Computed values

Calculations on the reactant complex of the gas-phase oxidative addition MoHCp(CO)2 + HI → MoH2CpI(CO)2 (singlet) with ωB97X-D3(BJ) yield an I–H distance (bond broken in the reaction) of 1.62 Å, a Mayer bond order of the I–H bond broken in the reaction of 0.94, a distance between the Mo and I atoms that become bonded in the reaction of 2.73 Å, a Mo–I Mayer BO (bond made in the reaction) of 0.61, a distance between the Mo and H atoms that become bonded in the reaction of 3.53 Å and a Mo–H Mayer BO (bond made in the reaction) of 0.00.
With ωB97X-D3(BJ), we obtain for the oxidative addition (OA) saddle point of the gas-phase reaction IrH(CO)₃ + HI → IrH₂I(CO)₃ (singlet path) a bond-breaking I···H distance of 1.71 Å, a MBO of the breaking I–H bond of 0.78, a length of the forming Ir–I bond of 3.28 Å, a Mayer bond order (MBO) of the Ir–I bond being formed of 0.18, a length of the forming Ir–H bond of 1.83 Å and a Mayer bond order (MBO) of the Ir–H bond being formed of 0.23.
With ωB97X-D3(BJ), we obtain for the reactant complex for gas-phase oxidative addition of HI to Pt(CH₃)₂(CO) to give PtH(CH₃)₂I(CO) (singlet) an I–H distance (bond broken in the reaction) of 1.61 Å, a Mayer bond order of the I–H bond broken in the reaction of 0.96, a distance between the Pt and I atoms that become bonded in the reaction of 2.67 Å, a Pt–I Mayer BO (bond made in the reaction) of 0.39, a distance between the Pt and H atoms that become bonded in the reaction of 3.30 Å and a Pt–H Mayer BO (bond made in the reaction) of 0.00.